Simulation summary

r2SCAN gives amorphous BN (sp²-bonded) containing one interstitial Rh atom (averaged over the lowest-energy site in each cell) (remark: not checked against measurements; the glass is a bond-switching model; the guest binds to a flaw of the glass in some cells; inside a band) a (+2/+1) level relative to the valence band maximum of -0.39 eV.
r2SCAN gives the F<sub>O</sub>–F<sub>O</sub> center in theta-Al<sub>2</sub>O<sub>3</sub> (energetically preferred configuration in each charge state) (remark: not checked against measurements) a (0/-1) level relative to the valence band maximum of 5.28 eV, a ∂(ε(0/-1) − E<sub>VBM</sub>)/∂P of 19 meV/GPa and a pressure derivative of the (0/-1) level depth below the conduction-band minimum of 26 meV/GPa.